* clean TiN (100) facet, reaction [C2H5S2]* + Ru(tmm)(CO)3 → [C2H5S2]Ru(tmm)(CO)2* + CO (Ru(tmm)(CO)3 = tricarbonyl(trimethylenemethane)ruthenium) at a full inhibitor layer of 1,2-ethanedithiol (bound by ethanedithiol → C2H5S2* + ½ H2; 3.4 per nm²), 1.78 nm² slab cell, gas phase at 10 Pa: transition-state theory on r²SCAN+rVV10 (remark: not checked against measurements; an unconfirmed saddle; its electronic state is in doubt; the reference layer relaxed to a lower form; with estimated vibrations) log10(r_net / s⁻¹) per site at 150 °C, competing reactions neglected -16.4, log10(r_net / s⁻¹) per site at 250 °C, competing reactions neglected -13.7, log10(r_net / s⁻¹) per site at 350 °C, competing reactions neglected -11.9
* amorphous HfO2 with 6.7 F per nm², bis(ethylcyclopentadienyl)ruthenium adsorbed on a full inhibitor layer of aniline (bound by aniline → aniline*; 3.3 per nm²), 1.19 nm² cell, gas at 10 Pa: transition-state theory on r²SCAN+rVV10 (remark: not checked against measurements; one patch of a glass that a learned potential made; the slab has a lower form; with estimated vibrations) log10 of the equilibrium site occupancy (fraction of sites) by the intact molecule at 250 °C, neglecting reactions -7.0